Simulation summary

Task: estimate the DFT-r2SCAN result for Cs3Cm(PO4)2 (P-3m1).
Answer: hole eff. mass (ab plane) 7.8 m_e and hole effective mass along c 26 m_e

Task: estimate the r2SCAN+rVV10 result for RbSrScCl6 (No. 163).
Answer: hole eff. mass (ab plane) 25 m_e and hole effective mass along c 8.9 m_e

Task: estimate the r2SCAN+rVV10 result for PdTi2S6 (No. 2).
Answer: hole effective mass at 19 degrees from the crystallographic a direction 0.38 m_e, effective hole mass 8° away from the [101] direction 2.9 m_e and hole mass 3° off the (010) normal 30 m_e

Q: What does r2SCAN+U+rVV10 give for EuMnI4 (No. 10)?
A: The hole effective mass along [010] is 5.1 m_e.

Q: What does DFT-r2SCAN give for AgSb(SO4)2 (No. 148)?
A: The hole eff. mass (ab plane) is 4.0 m_e and the hole effective mass along c is 4.9 m_e.

Task: estimate the r2SCAN+rVV10 result for RbY2InS4 (No. 187).
Answer: hole eff. mass (ab plane) 2.0 m_e and hole effective mass along c 0.53 m_e

Task: estimate the r2SCAN+rVV10 result for RbCuScBr6 (No. 1).
Answer: hole effective mass at 14° from the b axis 3.6 m_e, effective hole mass 21° away from the [111] direction 16 m_e and effective hole mass 21° away from the [10−1] direction 16 m_e

Q: What does DFT-r2SCAN give for CuScSe2 (Pnma)?
A: The hole effective mass along [010] is 0.43 m_e, the hole effective mass along c is 0.71 m_e and the hole effective mass along a is 0.82 m_e.

Q: What does DFT-r2SCAN give for Mg2VNi3Bi3 (No. 9)?
A: The effective hole mass 2° away from the [101] direction is 0.74 m_e, the hole effective mass along [010] is 0.78 m_e and the effective hole mass 2° away from the [10−1] direction is 2.9 m_e.

Q: What does r2SCAN+rVV10 give for Cu3NbTe3S (No. 160)?
A: The hole eff. mass (ab plane) is 0.35 m_e and the hole effective mass along c is 0.77 m_e.

Task: estimate the DFT-r2SCAN result for Fr3La(PO4)2 (No. 164).
Answer: hole eff. mass (ab plane) 9.0 m_e and hole effective mass along c 7.3 m_e

Q: What does DFT-r2SCAN give for ErPaMoO6 (No. 102)?
A: The hole eff. mass (ab plane) is 17 m_e and the hole effective mass along c is 11 m_e.

Task: estimate the r2SCAN+U result for Ca2TiVO6 (No. 12).
Answer: hole effective mass along [010] 3.6 m_e and hole effective mass along c 6.9 m_e

Q: What does DFT-r2SCAN give for LaAuO (No. 129)?
A: The hole eff. mass (ab plane) is 2.4 m_e and the hole effective mass along c is 0.26 m_e.

Task: estimate the r2SCAN+rVV10 result for SrCaZnSbAs (No. 36).
Answer: hole effective mass along a 0.20 m_e, hole effective mass along [010] 0.47 m_e and hole effective mass along c 0.50 m_e

Task: estimate the DFT-r2SCAN result for Ag3OsI2F6 (No. 12).
Answer: hole mass 2° off the ab-plane normal 0.73 m_e, hole effective mass along [010] 1.2 m_e and hole effective mass at 2 degrees from the crystallographic a direction 2.9 m_e